Calculated properties

Q: What does r²SCAN+rVV10 give for a Si dangling-bond trap with three C back-bonds near the nitridated SiO2/4H-SiC interface on the polar faces (0.7 Å into the 4H-SiC from interface 1, the Si face, (0001), of 4H-SiC against nitrided SiO2, total charge 0, reaction: Si-H + HF → Si-F + H2) (remark: one path at one site in one model; not checked against measurements)?
A: The E_a (forward) is 1.66 eV.